Computed values

1. restructured amorphous SiO2 bearing OH groups, of which 1.4 per nm² have been replaced with chlorine, reaction OH(surface) + HCl(g) → Cl(surface) + H2O(g), surface area of 1.45 nm² per cell: HSE06//r2SCAN+rVV10 (remark: not checked against measurements; one patch of a glass that a learned potential made) coverage-averaged reaction energy, 0 → this coverage 0.18 eV, coverage-averaged reaction energy, 0.7 nm⁻² → this coverage 0.17 eV